Sr20Ge11 in Amm2 by r2SCAN => average volume per atom 33.8 Å³/atom